DFT results

gaseous Ni(dmap)2, name: bis(1-dimethylamino-2-propoxo)nickel | ωB97X-D3(BJ) | ZPVE 9.529 eV
gaseous SiMe(OMe)2⁺, singlet, cation of: dimethoxo(methyl)silicon | ωB97X-D3(BJ) | ZPVE 3.367 eV
gaseous ZnCl(OiPr)⁻, doublet, anion of: chloro(isopropoxo)zinc | ωB97X-D3(BJ) | ZPVE 2.667 eV
gaseous NbCl5(NH3)⁻, doublet, anion of: amminepentachloroniobium | ωB97X-D3(BJ) | ZPVE 1.227 eV
gaseous BaBr, name: barium monobromide | ωB97X-D3(BJ) | ZPVE 0.014 eV | harmonic frequency 226 cm-1
gaseous AlMe2(AsH3)⁻, singlet, anion of: (arsine)dimethylaluminium | ωB97X-D3(BJ) | ZPVE 2.517 eV
gaseous AlBr3(NCMe), name: (acetonitrile)tribromoaluminium | ωB97X-D3(BJ) | ZPVE 1.400 eV
gaseous InF2(NH2)⁻, doublet, anion of: amidodifluoroindium | ωB97X-D3(BJ) | ZPVE 0.736 eV | smallest harmonic wavenumber 98 cm-1 | highest ν_harm 3573 cm-1
gaseous PdMe, name: methylpalladium | ωB97X-D3(BJ) | ZPVE 0.944 eV | smallest harmonic wavenumber 524 cm-1 | highest ν_harm 3129 cm-1
gaseous TiH⁻, triplet, anion of: titanium monohydride | ωB97X-D3(BJ) | ZPVE 0.081 eV | harmonic frequency 1304 cm-1
gaseous InCl(OEt)⁻, singlet, anion of: chloro(ethoxo)indium | ωB97X-D3(BJ) | ZPVE 1.901 eV
gaseous Zn(NH2)2, name: diamidozinc | ωB97X-D3(BJ) | ZPVE 1.350 eV | smallest harmonic wavenumber 163 cm-1 | highest ν_harm 3682 cm-1
gaseous In(vinyl)3⁻, doublet, anion of: trivinylindium | ωB97X-D3(BJ) | ZPVE 3.328 eV
gaseous C6F6⁺, doublet, cation of: hexafluorobenzene | ωB97X-D3(BJ) | ZPVE 1.414 eV
gaseous WBr2⁺, quartet, cation of: tungsten dibromide | ωB97X-D3(BJ) | ZPVE 0.043 eV
gaseous AlCl2(NH3)⁺, singlet, cation of: amminedichloroaluminium | ωB97X-D3(BJ) | ZPVE 1.171 eV | highest ν_harm 3523 cm-1
gaseous Cu(CO)⁺, singlet, cation of: carbonylcopper | ωB97X-D3(BJ) | ZPVE 0.202 eV
gaseous TaF5(NHMe2), name: (dimethylamine)pentafluorotantalum | ωB97X-D3(BJ) | ZPVE 2.945 eV
gaseous CrO(OH)⁺, triplet, cation of: hydroxooxochromium | ωB97X-D3(BJ) | ZPVE 0.446 eV
gaseous InCl2(NC4H8), name: dichloro(pyrrolidino)indium | ωB97X-D3(BJ) | ZPVE 3.322 eV
gaseous P(OEt)⁺, doublet, cation of: ethoxophosphorus | ωB97X-D3(BJ) | ZPVE 1.931 eV
gaseous PdI2⁻, doublet, anion of: palladium diiodide | ωB97X-D3(BJ) | ZPVE 0.030 eV
gaseous SnMe3(vinyl)⁺, doublet, cation of: trimethyl(vinyl)tin | ωB97X-D3(BJ) | ZPVE 4.041 eV
gaseous Ni(iPr-amd)⁻, singlet, rearranged, anion of: (N,N'-diisopropylacetamidinato)nickel | ωB97X-D3(BJ) (remark: lacks the spin-orbit correction) | ZPVE 6.626 eV